Calculated properties

TiOI (Pmmn, orthorhombic) was studied in r2SCAN+U+rVV10, where its hole mass m$_{h}$ along the layers equals 2.3 m0, its valence-band density-of-states effective mass equals 6.0 m0, its effective valence band density of states (300 K) equals 3.7e+20 per cm³, its spacing between the uppermost valence band and the next one of like spin equals 0.15 eV and its absolute VBM↑–VBM↓ separation equals 0.32 eV.